Task: estimate the optB88-vdW//rev-vdW-DF2 result for the reaction MoO2(acac)2* → MoO(acac)2* + O* on Mo(321) (acac: acetylacetonate) (remark: this method puts whole depositions too far uphill).
Answer: ΔE_rxn (species adsorbed separately) -1.69 eV

Task: estimate the r2SCAN+rVV10 result for the reaction TiCl4 → TiCl4* (between the inhibitors) at a full inhibitor layer of acetylacetone (enol) (bound by Hacac → C5H7O2* + ½ H2; 3.4 per nm²), less one molecule per cell, on pristine (100) surface of TiN (lateral cell area: 1.78 nm²) (remark: not checked against measurements).
Answer: energy change of reaction from isolated reactants to adsorbed products -2.13 eV

Q: What does rev-vdW-DF2 give for the elementary step *SiH → *H + *Si on Ru(0001) (remark: not checked against measurements)?
A: The ΔE_rxn (species adsorbed separately) is -0.24 eV.

Task: estimate the HSE06-D3(BJ)//r2SCAN+rVV10 result for the reaction [C2H2N3]* + HfCp(NMe2)3 → NMe2* + [C2H2N3]Hf(C5H5)(NMe2)2 (HfCp(NMe2)3 = (cyclopentadienyl)tris(dimethylamido)hafnium) at a full inhibitor layer of 1,2,4-triazole (bound by triazole + NH2* → C2H2N3* + NH3; 3.4 per nm²), less one molecule per cell, on non-crystalline Si3N4 with 4.3 surface NH2 and 4.3 surface NH per square nanometer (lateral cell area: 1.16 nm²) (remark: not checked against measurements; its edge-sharing tetrahedra may be unusually reactive; one patch of a glass that a learned potential made; the slab has a lower form).
Answer: energy change of reaction from isolated reactants to adsorbed products -1.38 eV and reaction energy from the separated reactants to the separated products -0.73 eV